{"formula": "Pt7Pd", "sg": "Fm-3m", "case": "+1.5% biaxial strain in the (001) plane", "xc": "EAM (force field)", "energy relative to the unstrained structure [meV/atom]": 4.571, "average in-plane stress (tensile positive) [GPa]": 3.121}
{"formula": "Fe3Ni5", "sg": "P4/mmm", "case": "at 3 GPa", "xc": "r²SCAN", "ΔV/V0 [%]": -1.418}
{"formula": "MnAu2Ag6", "sg": "P-1", "case": "-2% uniaxial strain along [100]", "xc": "SevenNet-l3i5 (machine-learned potential)", "cell volume per atom [Å³ per atom]": 17.7}
{"formula": "HfPtS3Te", "sg": "P3m1", "case": "+4.5% uniaxial strain along [0001]", "xc": "rev-vdW-DF2", "theoretical minimum vertical band gap [eV]": 0.956}
{"formula": "Mg2MnN3", "sg": "P-1", "case": "-3% uniaxial strain along [001]", "xc": "SOGGA11", "remark": "doubtful: the gap is so narrow that the bands may be crossed or inverted", "theoretical minimum vertical band gap [eV]": 0.199}
{"formula": "HgSnSe", "sg": "P4/nmm", "xc": "r²SCAN", "cell volume per atom [Å³ per atom]": 28.0}
{"formula": "K2PbZn2S4", "sg": "C2/m", "xc": "SevenNet-l3i5 (machine-learned potential)", "ΔHf [eV/atom]": -0.90}
{"formula": "FeMnNi3", "sg": "Imm2", "xc": "PET-OMat-S (machine-learned potential)", "shear modulus (VRH average) [GPa]": 65.37, "E_VRH [GPa]": 170.1, "ν_VRH": 0.301, "longitudinal sound speed in the polycrystalline material [km s⁻¹]": 5.256, "transverse wave speed cT in a polycrystalline solid [km s⁻¹]": 2.803, "elastic-constant Debye temperature TD [K]": 413.6}
{"formula": "HfTe2", "sg": "P63/mmc", "xc": "HSE06+D3(BJ)", "ΔHf [eV/atom]": -0.84}
{"formula": "USn", "sg": "R-3m", "case": "+2.4% uniaxial strain along [0001], other dimensions held", "xc": "r²SCAN", "remark": "doubtful", "minimum optical phonon frequency ω_min at the Γ point (imaginary modes negative) [cm-1]": 49.58}
{"formula": "PbS", "sg": "Cmcm", "case": "at 2 GPa", "xc": "r2SCAN+rVV10", "median photon energy hν for optical transitions [eV]": 3.521}
{"formula": "ordered Hf2Fe2CuRhAl0.5In1.5", "sg": "Fmm2", "case": "+1% biaxial strain in the (001) plane, other dimensions held", "xc": "GGA-PBEsol", "remark": "doubtful", "net magnetization [μB per atom]": 0.06}